Computed values

With r2SCAN, we obtain for zinc-blende SZn [F-43m] a relative total energy (P63mc phase taken as zero) of -0.63 meV/atom. Calculations on δ1-MoN with PW91 (remark: doubtful: it includes the strain energy of another functional's geometry) yield a relative total energy (P63mc phase taken as zero) of 96.91 meV/atom. With r2SCAN, we obtain for 2H-CSi (initially wurtzite) (remark: doubtful: it includes the strain energy of another functional's geometry) a relative total energy (P63mc phase taken as zero) of 3.97 meV/atom.